First-principles data

At the r2SCAN+rVV10 level, perovskite BaTiO3 ((001) film at -3% biaxial strain, space group P4mm) (remark: not checked against measurements) shows a strain energy E_strain relative to the zero-stress cell of 59.9 meV per formula unit and a mean biaxial stress (negative if compressive) of -6.4 GPa.
At the DFT-PBEsol level, the RP-type layered perovskite Ca2ZrO4 ((001) film at +2% biaxial strain, space group Pbca) (remark: not checked against measurements) shows a strain energy E_strain relative to the zero-stress cell of 63.5 meV per formula unit and a mean biaxial stress (negative if compressive) of 4.4 GPa.
At the DFT-PBEsol level, tin-alloyed rutile TiO2 containing 1 Sn in place of Ti per 8 formula units ((001) film at +2% biaxial strain, space group P1) (remark: not checked against measurements) shows a strain energy E_strain relative to the zero-stress cell of 23.3 meV per formula unit and a mean biaxial stress (negative if compressive) of 5.3 GPa.
According to r2SCAN+rVV10, aluminum-doped TiO2 anatase (2 Al in place of titanium and 1 vacant oxygen site in 8 formula units) (lowest arrangement found, (001) film at -2% biaxial strain, space group P1) (remark: not checked against measurements; the anatase cell is partly reconstructed; functionals give different forms of the anatase cell) has a strain energy E_strain relative to the zero-stress cell of -2.1 meV per formula unit and a mean biaxial stress (negative if compressive) of -0.9 GPa.
According to DFT-PBEsol, the rutile phase of TiO2 ((111) film clamped to the lattice of RhO2, space group C2/m) (remark: not checked against measurements; its symmetry isn't settled) has a strain energy E_strain relative to the zero-stress cell of 27.9 meV per formula unit, a mean biaxial stress (negative if compressive) of -5.1 GPa, an in-plane strain ε∥ applied via the basal lattice parameter (> 0 for tension) of -2.74 % and an in-plane strain εc imposed through lattice constant c (tensile > 0) of 4.78 %.
At the DFT (LDA) level, TiO2 anatase ((001) film strained 50% of the way to the lattice of CaRuO3, space group I41/amd) (remark: not checked against measurements) shows a strain energy E_strain relative to the zero-stress cell of 1.0 meV per formula unit, a mean biaxial stress (negative if compressive) of 1.2 GPa and a biaxial strain (positive = tensile) of 0.40 %.
According to DFT-PBEsol, rutile TiO2 with 1 Ge for Ti in 8 formula units ((110) film clamped to the lattice of SnO2, space group P1) (remark: not checked against measurements; for one orientation of the dopants) has a strain energy E_strain relative to the zero-stress cell of 322.3 meV per formula unit, a mean biaxial stress (negative if compressive) of 17.5 GPa, an in-plane strain ε∥ applied via the basal lattice parameter (> 0 for tension) of 4.22 % and an in-plane strain εc imposed through lattice constant c (tensile > 0) of 9.37 %.
At the r2SCAN+rVV10 level, hafnium-alloyed rutile TiO2 containing 1 Hf in place of Ti per 8 formula units ((110) film clamped to the lattice of MoO2, space group Cm) (remark: not checked against measurements; for one orientation of the dopants) shows a strain energy E_strain relative to the zero-stress cell of 229.3 meV per formula unit, a mean biaxial stress (negative if compressive) of -13.2 GPa, an in-plane strain ε∥ applied via the basal lattice parameter (> 0 for tension) of 4.92 % and an in-plane strain εc imposed through lattice constant c (tensile > 0) of -6.90 %.
At the DFT-PBEsol level, rutile TiO2 with 1 Zr for Ti in 8 formula units ((110) film at 0% biaxial strain, space group C2/m) (remark: not checked against measurements; for one orientation of the dopants) shows a strain energy E_strain relative to the zero-stress cell of 0.0 meV per formula unit and a mean biaxial stress (negative if compressive) of 0.0 GPa.
At the DFT (LDA) level, the rutile phase of TiO2 ((111) film at +0.5% biaxial strain, space group C2/m) (remark: not checked against measurements) shows a strain energy E_strain relative to the zero-stress cell of 2.2 meV per formula unit and a mean biaxial stress (negative if compressive) of 2.2 GPa.
According to DFT (LDA), the rutile phase of TiO2 ((110) film strained 25% of the way to the lattice of IrO2, space group P42/mnm) (remark: not checked against measurements) has a strain energy E_strain relative to the zero-stress cell of 13.2 meV per formula unit, a mean biaxial stress (negative if compressive) of 3.7 GPa, an in-plane strain ε∥ applied via the basal lattice parameter (> 0 for tension) of -0.61 % and an in-plane strain εc imposed through lattice constant c (tensile > 0) of 1.89 %.
At the DFT (LDA) level, rutile TiO2 with 2 La_Ti and 1 V_O per 8-f.u. cell (lowest arrangement found, (110) film at +2% biaxial strain, space group P1) (remark: not checked against measurements; the rutile cell is partly reconstructed; for one orientation of the dopants) shows a strain energy E_strain relative to the zero-stress cell of 17.9 meV per formula unit and a mean biaxial stress (negative if compressive) of 4.0 GPa.
At the DFT-PBEsol level, hafnium-alloyed rutile TiO2 containing 1 Hf in place of Ti per 8 formula units ((110) film at -2% biaxial strain, space group C2/m) (remark: not checked against measurements; for one orientation of the dopants) shows a strain energy E_strain relative to the zero-stress cell of 37.3 meV per formula unit and a mean biaxial stress (negative if compressive) of -10.3 GPa.
According to DFT (LDA), Ruddlesden-Popper Sr4Ti3O10 ((001) film at -3% biaxial strain, space group Cmce) (remark: not checked against measurements; the Ruddlesden-Popper cell can't hold tilts that may lower it) has a strain energy E_strain relative to the zero-stress cell of 371.1 meV per formula unit and a mean biaxial stress (negative if compressive) of -9.4 GPa.
At the DFT (LDA) level, Ruddlesden-Popper Ba2ZrO4 ((001) film at -2% biaxial strain, space group Cmce) (remark: not checked against measurements) shows a strain energy E_strain relative to the zero-stress cell of 75.9 meV per formula unit and a mean biaxial stress (negative if compressive) of -5.2 GPa.
At the DFT-PBEsol level, perovskite-type SrTiO3 in which calcium replaces 4 of the strontium atoms in 8 formula units (one quasi-random cell, (001) film clamped to the lattice of SrVO3, space group Pm) (remark: not checked against measurements; the perovskite cell's tilts and polarity may come from its cation order; for one orientation of the dopants) shows a strain energy E_strain relative to the zero-stress cell of 22.7 meV per formula unit.
According to DFT-PBEsol, B1 MgO with 4 substitutional Be on the Mg sublattice per 16-formula-unit supercell (one quasi-random cell, (001) film at +1% biaxial strain, space group P1) (remark: not checked against measurements) has a strain energy E_strain relative to the zero-stress cell of 2.6 meV per formula unit and a mean biaxial stress (negative if compressive) of 2.3 GPa.
According to DFT-PBEsol, rutile TiO2 with 2 Sc for Ti and 1 O vacancy in 8 formula units (lowest arrangement found, (110) film at +2% biaxial strain, space group Cm) (remark: not checked against measurements; for one orientation of the dopants) has a strain energy E_strain relative to the zero-stress cell of 38.0 meV per formula unit and a mean biaxial stress (negative if compressive) of 8.9 GPa.
According to DFT (LDA), a rutile TiO2 supercell (8 formula units) containing 1 interstitial H plus 1 Al substituting for Ti (lowest arrangement found, (101) film clamped to the lattice of MoO2, space group P1) (remark: not checked against measurements; for one orientation of the dopants) has a strain energy E_strain relative to the zero-stress cell of 108.6 meV per formula unit, a mean biaxial stress (negative if compressive) of 11.3 GPa, an in-plane strain ε∥ applied via the basal lattice parameter (> 0 for tension) of 6.06 % and an in-plane strain εc imposed through lattice constant c (tensile > 0) of -5.34 %.
According to DFT (LDA), anatase TiO2 ((001) film clamped to the lattice of SrRuO3, space group P41212) (remark: not checked against measurements) has a strain energy E_strain relative to the zero-stress cell of 67.8 meV per formula unit, a mean biaxial stress (negative if compressive) of 9.6 GPa and a biaxial strain (positive = tensile) of 3.26 %.
At the DFT (LDA) level, perovskite LaAlO3 ((111) film at -2% biaxial strain, space group C2/m) (remark: not checked against measurements) shows a strain energy E_strain relative to the zero-stress cell of 62.3 meV per formula unit and a mean biaxial stress (negative if compressive) of -10.1 GPa.
According to r2SCAN+rVV10, the rutile phase of TiO2 ((001) film clamped to the lattice of RuO2, space group P42/mnm) (remark: not checked against measurements) has a strain energy E_strain relative to the zero-stress cell of 52.5 meV per formula unit, a mean biaxial stress (negative if compressive) of -11.0 GPa and a biaxial strain (positive = tensile) of -2.57 %.
At the DFT-PBEsol level, SrHfO3 with the perovskite structure ((001) film at -2% biaxial strain, space group P21/m) (remark: not checked against measurements) shows a strain energy E_strain relative to the zero-stress cell of 54.8 meV per formula unit and a mean biaxial stress (negative if compressive) of -6.6 GPa.
According to DFT (LDA), the rutile phase of TiO2 ((101) film strained 25% of the way to the lattice of WO2, space group P21/c) (remark: not checked against measurements; its symmetry isn't settled) has a strain energy E_strain relative to the zero-stress cell of 11.2 meV per formula unit, a mean biaxial stress (negative if compressive) of 4.6 GPa, an in-plane strain ε∥ applied via the basal lattice parameter (> 0 for tension) of 1.69 % and an in-plane strain εc imposed through lattice constant c (tensile > 0) of -1.41 %.